According to rev-vdW-DF2, CsCl-type KH has a total magnetic moment per atom of 0.0 μ_B/atom.
At the DFT-PBEsol level, KZn4P3 [R-3m] (carriers: holes, per-atom: 0.1) shows a SC transition temperature (hole-doped, 0.1 h⁺/atom) of 1.1 K, a T_c (anisotropic, 0.1 holes/atom) of 1.3 K, a λ_ep (hole-doped, 0.1 h⁺/atom) of 0.48 and an ω_log at 0.1 holes/atom of 11.5 meV.
According to DFT-r2SCAN, rhombohedral K7 Nb6 O21 Sb1 [R-3m] has a total magnetic moment per atom of 0.0 μ_B/atom.
According to DFT-r2SCAN, Ca3La2Pd2 [C2/c] has a total magnetic moment per atom of 0.0 μ_B/atom.